Calculated properties

Within r²SCAN + T-matrix and Boltzmann transport, a Mo substitutional (Mo$_{\mathrm{C}}$) in diamond (C) (neutral defect with 2 unpaired electrons) (remark: this method missed its lab check; leaves out scattering by the defect's spin or reorientation; rough, as it's largely extrapolated to long waves) is found to have a lattice part of the thermal conductivity at room temperature with 1 × 10²¹ defects per cm³ of 116 W/(m·K).
a single O$_2$ molecule in an interstitial position in amorphous 1:2 In-Zn oxide (at a site beside a void where it rests at charge 0 as a triplet O2 molecule, with O bonded to no metal, and O bonded to Zn at 2.34 Å, Zn at 2.44 Å) was studied in HSE06 (relaxed in HSE06) (remark: a learned potential made the glass; not checked against measurements, and a related check on crystals missed; one site in one model), where its trap depth E$_c$ − E$_t$ (2-/-) equals 0.26 eV.